Simulation summary

Compound; Space group; System; Theory; Remark; Result; observed
Ta2V4O9; P-3c1; temperature: 300; HSE06; without scattering by spins; "BTE-calculated κ_latt in the direction of easiest heat flow at 300 K (DFT-HSE06) 12.07 W/(m K); orientation-averaged phonon thermal conductivity at 300 K excluding phonon-isotope scattering (BTE with the HSE06 hybrid functional) 11.43 W/(m K); a-axis lattice thermal conductivity at 300 K (BTE, HSE06) 12.07 W/(m K); lattice thermal conductivity κb at 300 K from HSE06 BTE calculations 12.07 W/(m K); phonon thermal conductivity along c at 300 K from Boltzmann transport calculations with the HSE06 hybrid functional 10.00 W/(m K)"; -
V3Bi5O15; P1; temperature: 300; HSE06; -; "BTE-calculated κ_latt in the direction of easiest heat flow at 300 K (DFT-HSE06) 1.59 W/(m K); orientation-averaged phonon thermal conductivity at 300 K excluding phonon-isotope scattering (BTE with the HSE06 hybrid functional) 1.11 W/(m K); 4-phonon scattering normalised by total scattering for heat-transporting modes at 300 K (phonon Boltzmann equation, HSE06 hybrid DFT) 14.6 %; thermal-conductivity-weighted median phonon mean free path at 300 K from HSE06 BTE calculations 9.6 nm; a-axis lattice thermal conductivity at 300 K (BTE, HSE06) 1.16 W/(m K); lattice thermal conductivity κb at 300 K from HSE06 BTE calculations 1.39 W/(m K)"; -
ZnAcAsO; P4/nmm; temperature: 300; HSE06; -; "BTE-calculated κ_latt in the direction of easiest heat flow at 300 K (DFT-HSE06) 7.96 W/(m K); orientation-averaged phonon thermal conductivity at 300 K excluding phonon-isotope scattering (BTE with the HSE06 hybrid functional) 6.17 W/(m K); 4-phonon scattering normalised by total scattering for heat-transporting modes at 300 K (phonon Boltzmann equation, HSE06 hybrid DFT) 5.9 %; thermal-conductivity-weighted median phonon mean free path at 300 K from HSE06 BTE calculations 22.5 nm; a-axis lattice thermal conductivity at 300 K (BTE, HSE06) 7.96 W/(m K); lattice thermal conductivity κb at 300 K from HSE06 BTE calculations 7.96 W/(m K)"; -
Gd2SbO2; Cmce; temperature: 300; HSE06; without scattering by spins; "BTE-calculated κ_latt in the direction of easiest heat flow at 300 K (DFT-HSE06) 5.34 W/(m K); orientation-averaged phonon thermal conductivity at 300 K excluding phonon-isotope scattering (BTE with the HSE06 hybrid functional) 4.10 W/(m K); a-axis lattice thermal conductivity at 300 K (BTE, HSE06) 2.02 W/(m K); lattice thermal conductivity κb at 300 K from HSE06 BTE calculations 5.34 W/(m K); phonon thermal conductivity along c at 300 K from Boltzmann transport calculations with the HSE06 hybrid functional 4.86 W/(m K)"; -
silver bismuth disulfide; Pnma; -; HSE06; -; BTE-calculated κ_latt in the direction of easiest heat flow at 300 K (DFT-HSE06) 1.72 W/(m K); -
hafnium trisulfide; P21/m; temperature: 300; HSE06+D3; -; "BTE-calculated κ_latt in the direction of easiest heat flow at 300 K (DFT-HSE06) 26.31 W/(m K); orientation-averaged phonon thermal conductivity at 300 K excluding phonon-isotope scattering (BTE with the HSE06 hybrid functional) 14.16 W/(m K); 4-phonon scattering normalised by total scattering for heat-transporting modes at 300 K (phonon Boltzmann equation, HSE06 hybrid DFT) 8.3 %; thermal-conductivity-weighted median phonon mean free path at 300 K from HSE06 BTE calculations 85.8 nm; a-axis lattice thermal conductivity at 300 K (BTE, HSE06) 13.40 W/(m K); lattice thermal conductivity κb at 300 K from HSE06 BTE calculations 26.31 W/(m K)"; -
Lu2WO6; P2/c; temperature: 300; HSE06; -; "BTE-calculated κ_latt in the direction of easiest heat flow at 300 K (DFT-HSE06) 5.20 W/(m K); orientation-averaged phonon thermal conductivity at 300 K excluding phonon-isotope scattering (BTE with the HSE06 hybrid functional) 4.60 W/(m K); 4-phonon scattering normalised by total scattering for heat-transporting modes at 300 K (phonon Boltzmann equation, HSE06 hybrid DFT) 4.8 %; thermal-conductivity-weighted median phonon mean free path at 300 K from HSE06 BTE calculations 48.8 nm; a-axis lattice thermal conductivity at 300 K (BTE, HSE06) 4.43 W/(m K); lattice thermal conductivity κb at 300 K from HSE06 BTE calculations 5.20 W/(m K)"; -
titanium orthosilicate; Cmmm; temperature: 300, grain: 20; HSE06; -; "BTE-calculated κ_latt in the direction of easiest heat flow at 300 K (DFT-HSE06) 36.03 W/(m K); orientation-averaged phonon thermal conductivity at 300 K excluding phonon-isotope scattering (BTE with the HSE06 hybrid functional) 26.88 W/(m K); 4-phonon scattering normalised by total scattering for heat-transporting modes at 300 K (phonon Boltzmann equation, HSE06 hybrid DFT) 5.7 %; thermal-conductivity-weighted median phonon mean free path at 300 K from HSE06 BTE calculations 36.1 nm; a-axis lattice thermal conductivity at 300 K (BTE, HSE06) 20.52 W/(m K); lattice thermal conductivity κb at 300 K from HSE06 BTE calculations 23.39 W/(m K)"; -
Ca2NiPdO6; C2/m; temperature: 300; HSE06; -; "BTE-calculated κ_latt in the direction of easiest heat flow at 300 K (DFT-HSE06) 38.00 W/(m K); orientation-averaged phonon thermal conductivity at 300 K excluding phonon-isotope scattering (BTE with the HSE06 hybrid functional) 24.50 W/(m K); 4-phonon scattering normalised by total scattering for heat-transporting modes at 300 K (phonon Boltzmann equation, HSE06 hybrid DFT) 3.6 %; thermal-conductivity-weighted median phonon mean free path at 300 K from HSE06 BTE calculations 36.8 nm; a-axis lattice thermal conductivity at 300 K (BTE, HSE06) 13.89 W/(m K); lattice thermal conductivity κb at 300 K from HSE06 BTE calculations 38.00 W/(m K)"; -
Rb2YF5; Pnma; temperature: 300; HSE06; -; "BTE-calculated κ_latt in the direction of easiest heat flow at 300 K (DFT-HSE06) 1.20 W/(m K); orientation-averaged phonon thermal conductivity at 300 K excluding phonon-isotope scattering (BTE with the HSE06 hybrid functional) 0.84 W/(m K); 4-phonon scattering normalised by total scattering for heat-transporting modes at 300 K (phonon Boltzmann equation, HSE06 hybrid DFT) 19.0 %; thermal-conductivity-weighted median phonon mean free path at 300 K from HSE06 BTE calculations 6.3 nm; a-axis lattice thermal conductivity at 300 K (BTE, HSE06) 0.62 W/(m K); lattice thermal conductivity κb at 300 K from HSE06 BTE calculations 1.20 W/(m K)"; -
GaGeCN; R3m; temperature: 300, grain: 20; HSE06; -; "BTE-calculated κ_latt in the direction of easiest heat flow at 300 K (DFT-HSE06) 161.37 W/(m K); orientation-averaged phonon thermal conductivity at 300 K excluding phonon-isotope scattering (BTE with the HSE06 hybrid functional) 237.02 W/(m K); 4-phonon scattering normalised by total scattering for heat-transporting modes at 300 K (phonon Boltzmann equation, HSE06 hybrid DFT) 2.7 %; thermal-conductivity-weighted median phonon mean free path at 300 K from HSE06 BTE calculations 254.2 nm; a-axis lattice thermal conductivity at 300 K (BTE, HSE06) 161.37 W/(m K); lattice thermal conductivity κb at 300 K from HSE06 BTE calculations 161.37 W/(m K)"; -
CaPbZr2O6; Pmc21; temperature: 300; HSE06; -; "BTE-calculated κ_latt in the direction of easiest heat flow at 300 K (DFT-HSE06) 1.69 W/(m K); orientation-averaged phonon thermal conductivity at 300 K excluding phonon-isotope scattering (BTE with the HSE06 hybrid functional) 1.57 W/(m K); 4-phonon scattering normalised by total scattering for heat-transporting modes at 300 K (phonon Boltzmann equation, HSE06 hybrid DFT) 13.4 %; thermal-conductivity-weighted median phonon mean free path at 300 K from HSE06 BTE calculations 4.2 nm; a-axis lattice thermal conductivity at 300 K (BTE, HSE06) 1.39 W/(m K); lattice thermal conductivity κb at 300 K from HSE06 BTE calculations 1.60 W/(m K)"; -
cubic Y2O3; Ia-3; temperature: 300; HSE06; -; "BTE-calculated κ_latt in the direction of easiest heat flow at 300 K (DFT-HSE06) 12.95 W/(m K); orientation-averaged phonon thermal conductivity at 300 K excluding phonon-isotope scattering (BTE with the HSE06 hybrid functional) 13.04 W/(m K); 4-phonon scattering normalised by total scattering for heat-transporting modes at 300 K (phonon Boltzmann equation, HSE06 hybrid DFT) 2.0 %; thermal-conductivity-weighted median phonon mean free path at 300 K from HSE06 BTE calculations 126.5 nm; a-axis lattice thermal conductivity at 300 K (BTE, HSE06) 12.95 W/(m K); lattice thermal conductivity κb at 300 K from HSE06 BTE calculations 12.95 W/(m K)"; thermal conductivity = 14 W/(m K) (293 K)
Ti3CrCu3HoO12; R-3; temperature: 300; HSE06; without scattering by spins; "BTE-calculated κ_latt in the direction of easiest heat flow at 300 K (DFT-HSE06) 3.43 W/(m K); orientation-averaged phonon thermal conductivity at 300 K excluding phonon-isotope scattering (BTE with the HSE06 hybrid functional) 3.45 W/(m K); a-axis lattice thermal conductivity at 300 K (BTE, HSE06) 3.43 W/(m K); lattice thermal conductivity κb at 300 K from HSE06 BTE calculations 3.43 W/(m K); phonon thermal conductivity along c at 300 K from Boltzmann transport calculations with the HSE06 hybrid functional 3.41 W/(m K)"; -
protoenstatite (magnesium metasilicate); -; -; HSE06; -; BTE-calculated κ_latt in the direction of easiest heat flow at 300 K (DFT-HSE06) 7.52 W/(m K); -
Re2WZrN6; Amm2; temperature: 300; HSE06; -; "BTE-calculated κ_latt in the direction of easiest heat flow at 300 K (DFT-HSE06) 81.72 W/(m K); orientation-averaged phonon thermal conductivity at 300 K excluding phonon-isotope scattering (BTE with the HSE06 hybrid functional) 68.27 W/(m K); 4-phonon scattering normalised by total scattering for heat-transporting modes at 300 K (phonon Boltzmann equation, HSE06 hybrid DFT) 1.4 %; thermal-conductivity-weighted median phonon mean free path at 300 K from HSE06 BTE calculations 138.1 nm; a-axis lattice thermal conductivity at 300 K (BTE, HSE06) 25.14 W/(m K); lattice thermal conductivity κb at 300 K from HSE06 BTE calculations 81.72 W/(m K)"; -
Zn2Ge5N8; Pmn21; temperature: 300; HSE06; -; "BTE-calculated κ_latt in the direction of easiest heat flow at 300 K (DFT-HSE06) 79.24 W/(m K); orientation-averaged phonon thermal conductivity at 300 K excluding phonon-isotope scattering (BTE with the HSE06 hybrid functional) 68.61 W/(m K); 4-phonon scattering normalised by total scattering for heat-transporting modes at 300 K (phonon Boltzmann equation, HSE06 hybrid DFT) 2.6 %; thermal-conductivity-weighted median phonon mean free path at 300 K from HSE06 BTE calculations 449.5 nm; a-axis lattice thermal conductivity at 300 K (BTE, HSE06) 63.22 W/(m K); lattice thermal conductivity κb at 300 K from HSE06 BTE calculations 44.73 W/(m K)"; -
Ba3LaB3O9; R-3; temperature: 300; HSE06; -; "BTE-calculated κ_latt in the direction of easiest heat flow at 300 K (DFT-HSE06) 0.89 W/(m K); orientation-averaged phonon thermal conductivity at 300 K excluding phonon-isotope scattering (BTE with the HSE06 hybrid functional) 0.78 W/(m K); 4-phonon scattering normalised by total scattering for heat-transporting modes at 300 K (phonon Boltzmann equation, HSE06 hybrid DFT) 29.4 %; thermal-conductivity-weighted median phonon mean free path at 300 K from HSE06 BTE calculations 8.5 nm; a-axis lattice thermal conductivity at 300 K (BTE, HSE06) 0.72 W/(m K); lattice thermal conductivity κb at 300 K from HSE06 BTE calculations 0.72 W/(m K)"; -
chalcopyrite magnesium germanium arsenide; -; temperature: 300; HSE06; -; "BTE-calculated κ_latt in the direction of easiest heat flow at 300 K (DFT-HSE06) 17.15 W/(m K); orientation-averaged phonon thermal conductivity at 300 K excluding phonon-isotope scattering (BTE with the HSE06 hybrid functional) 16.09 W/(m K); 4-phonon scattering normalised by total scattering for heat-transporting modes at 300 K (phonon Boltzmann equation, HSE06 hybrid DFT) 10.0 %; thermal-conductivity-weighted median phonon mean free path at 300 K from HSE06 BTE calculations 177.8 nm; a-axis lattice thermal conductivity at 300 K (BTE, HSE06) 15.00 W/(m K); lattice thermal conductivity κb at 300 K from HSE06 BTE calculations 15.00 W/(m K)"; -
Mo3WS8; P63/mmc; temperature: 300; HSE06+D3; -; "BTE-calculated κ_latt in the direction of easiest heat flow at 300 K (DFT-HSE06) 72.67 W/(m K); orientation-averaged phonon thermal conductivity at 300 K excluding phonon-isotope scattering (BTE with the HSE06 hybrid functional) 57.28 W/(m K); 4-phonon scattering normalised by total scattering for heat-transporting modes at 300 K (phonon Boltzmann equation, HSE06 hybrid DFT) 1.3 %; thermal-conductivity-weighted median phonon mean free path at 300 K from HSE06 BTE calculations 197.3 nm; a-axis lattice thermal conductivity at 300 K (BTE, HSE06) 72.67 W/(m K); lattice thermal conductivity κb at 300 K from HSE06 BTE calculations 72.67 W/(m K)"; -
Zn2SeS; P-4m2; temperature: 300; HSE06; -; "BTE-calculated κ_latt in the direction of easiest heat flow at 300 K (DFT-HSE06) 18.60 W/(m K); orientation-averaged phonon thermal conductivity at 300 K excluding phonon-isotope scattering (BTE with the HSE06 hybrid functional) 18.81 W/(m K); 4-phonon scattering normalised by total scattering for heat-transporting modes at 300 K (phonon Boltzmann equation, HSE06 hybrid DFT) 12.7 %; thermal-conductivity-weighted median phonon mean free path at 300 K from HSE06 BTE calculations 221.7 nm; a-axis lattice thermal conductivity at 300 K (BTE, HSE06) 18.60 W/(m K); lattice thermal conductivity κb at 300 K from HSE06 BTE calculations 18.60 W/(m K)"; -
Tl6ZnCs6Ge6; R-3m; -; HSE06; -; BTE-calculated κ_latt in the direction of easiest heat flow at 300 K (DFT-HSE06) 0.20 W/(m K); -
ZnCu8Pb3O8; P2; temperature: 300; HSE06; -; "BTE-calculated κ_latt in the direction of easiest heat flow at 300 K (DFT-HSE06) 3.35 W/(m K); orientation-averaged phonon thermal conductivity at 300 K excluding phonon-isotope scattering (BTE with the HSE06 hybrid functional) 2.80 W/(m K); 4-phonon scattering normalised by total scattering for heat-transporting modes at 300 K (phonon Boltzmann equation, HSE06 hybrid DFT) 9.9 %; thermal-conductivity-weighted median phonon mean free path at 300 K from HSE06 BTE calculations 56.0 nm; a-axis lattice thermal conductivity at 300 K (BTE, HSE06) 3.30 W/(m K); lattice thermal conductivity κb at 300 K from HSE06 BTE calculations 2.31 W/(m K)"; -
Mg2BN2Cl; R-3m; temperature: 300; HSE06; -; "BTE-calculated κ_latt in the direction of easiest heat flow at 300 K (DFT-HSE06) 10.38 W/(m K); orientation-averaged phonon thermal conductivity at 300 K excluding phonon-isotope scattering (BTE with the HSE06 hybrid functional) 8.96 W/(m K); 4-phonon scattering normalised by total scattering for heat-transporting modes at 300 K (phonon Boltzmann equation, HSE06 hybrid DFT) 25.8 %; thermal-conductivity-weighted median phonon mean free path at 300 K from HSE06 BTE calculations 8.2 nm; a-axis lattice thermal conductivity at 300 K (BTE, HSE06) 10.38 W/(m K); lattice thermal conductivity κb at 300 K from HSE06 BTE calculations 10.38 W/(m K)"; -
SnMnGeO6; P312; temperature: 300; HSE06; without scattering by spins; "BTE-calculated κ_latt in the direction of easiest heat flow at 300 K (DFT-HSE06) 29.10 W/(m K); orientation-averaged phonon thermal conductivity at 300 K excluding phonon-isotope scattering (BTE with the HSE06 hybrid functional) 29.86 W/(m K); a-axis lattice thermal conductivity at 300 K (BTE, HSE06) 29.10 W/(m K); lattice thermal conductivity κb at 300 K from HSE06 BTE calculations 29.10 W/(m K); phonon thermal conductivity along c at 300 K from Boltzmann transport calculations with the HSE06 hybrid functional 28.45 W/(m K)"; -
Co3YO6; C2/m; temperature: 300; HSE06; -; "BTE-calculated κ_latt in the direction of easiest heat flow at 300 K (DFT-HSE06) 49.15 W/(m K); orientation-averaged phonon thermal conductivity at 300 K excluding phonon-isotope scattering (BTE with the HSE06 hybrid functional) 34.95 W/(m K); 4-phonon scattering normalised by total scattering for heat-transporting modes at 300 K (phonon Boltzmann equation, HSE06 hybrid DFT) 3.7 %; thermal-conductivity-weighted median phonon mean free path at 300 K from HSE06 BTE calculations 39.6 nm; a-axis lattice thermal conductivity at 300 K (BTE, HSE06) 49.13 W/(m K); lattice thermal conductivity κb at 300 K from HSE06 BTE calculations 39.00 W/(m K)"; -
MgCo2S4; Fd-3m; temperature: 300; HSE06; -; "BTE-calculated κ_latt in the direction of easiest heat flow at 300 K (DFT-HSE06) 25.93 W/(m K); orientation-averaged phonon thermal conductivity at 300 K excluding phonon-isotope scattering (BTE with the HSE06 hybrid functional) 26.40 W/(m K); 4-phonon scattering normalised by total scattering for heat-transporting modes at 300 K (phonon Boltzmann equation, HSE06 hybrid DFT) 3.0 %; thermal-conductivity-weighted median phonon mean free path at 300 K from HSE06 BTE calculations 133.0 nm; a-axis lattice thermal conductivity at 300 K (BTE, HSE06) 25.93 W/(m K); lattice thermal conductivity κb at 300 K from HSE06 BTE calculations 25.93 W/(m K)"; -
lithia; P42/mnm; temperature: 300, grain: 20; HSE06; -; "BTE-calculated κ_latt in the direction of easiest heat flow at 300 K (DFT-HSE06) 29.71 W/(m K); orientation-averaged phonon thermal conductivity at 300 K excluding phonon-isotope scattering (BTE with the HSE06 hybrid functional) 22.19 W/(m K); 4-phonon scattering normalised by total scattering for heat-transporting modes at 300 K (phonon Boltzmann equation, HSE06 hybrid DFT) 6.1 %; thermal-conductivity-weighted median phonon mean free path at 300 K from HSE06 BTE calculations 13.6 nm; a-axis lattice thermal conductivity at 300 K (BTE, HSE06) 17.17 W/(m K); lattice thermal conductivity κb at 300 K from HSE06 BTE calculations 17.17 W/(m K)"; -
Rb2Si4O9; P-1; temperature: 300; HSE06; -; "BTE-calculated κ_latt in the direction of easiest heat flow at 300 K (DFT-HSE06) 1.42 W/(m K); orientation-averaged phonon thermal conductivity at 300 K excluding phonon-isotope scattering (BTE with the HSE06 hybrid functional) 1.15 W/(m K); 4-phonon scattering normalised by total scattering for heat-transporting modes at 300 K (phonon Boltzmann equation, HSE06 hybrid DFT) 19.1 %; thermal-conductivity-weighted median phonon mean free path at 300 K from HSE06 BTE calculations 6.4 nm; a-axis lattice thermal conductivity at 300 K (BTE, HSE06) 1.41 W/(m K); lattice thermal conductivity κb at 300 K from HSE06 BTE calculations 1.36 W/(m K)"; -
Ni3MgO7; R-3; temperature: 300; HSE06; -; "BTE-calculated κ_latt in the direction of easiest heat flow at 300 K (DFT-HSE06) 61.98 W/(m K); orientation-averaged phonon thermal conductivity at 300 K excluding phonon-isotope scattering (BTE with the HSE06 hybrid functional) 46.02 W/(m K); 4-phonon scattering normalised by total scattering for heat-transporting modes at 300 K (phonon Boltzmann equation, HSE06 hybrid DFT) 2.7 %; thermal-conductivity-weighted median phonon mean free path at 300 K from HSE06 BTE calculations 191.3 nm; a-axis lattice thermal conductivity at 300 K (BTE, HSE06) 61.98 W/(m K); lattice thermal conductivity κb at 300 K from HSE06 BTE calculations 61.98 W/(m K)"; -
CsSrAsO3; P213; temperature: 300; HSE06; -; "BTE-calculated κ_latt in the direction of easiest heat flow at 300 K (DFT-HSE06) 0.62 W/(m K); orientation-averaged phonon thermal conductivity at 300 K excluding phonon-isotope scattering (BTE with the HSE06 hybrid functional) 0.62 W/(m K); 4-phonon scattering normalised by total scattering for heat-transporting modes at 300 K (phonon Boltzmann equation, HSE06 hybrid DFT) 15.9 %; thermal-conductivity-weighted median phonon mean free path at 300 K from HSE06 BTE calculations 15.7 nm; a-axis lattice thermal conductivity at 300 K (BTE, HSE06) 0.62 W/(m K); lattice thermal conductivity κb at 300 K from HSE06 BTE calculations 0.62 W/(m K)"; -
SnGe4Si2; P-1; temperature: 300; HSE06; -; "BTE-calculated κ_latt in the direction of easiest heat flow at 300 K (DFT-HSE06) 27.08 W/(m K); orientation-averaged phonon thermal conductivity at 300 K excluding phonon-isotope scattering (BTE with the HSE06 hybrid functional) 28.45 W/(m K); 4-phonon scattering normalised by total scattering for heat-transporting modes at 300 K (phonon Boltzmann equation, HSE06 hybrid DFT) 6.4 %; thermal-conductivity-weighted median phonon mean free path at 300 K from HSE06 BTE calculations 655.4 nm; a-axis lattice thermal conductivity at 300 K (BTE, HSE06) 26.40 W/(m K); lattice thermal conductivity κb at 300 K from HSE06 BTE calculations 25.77 W/(m K)"; -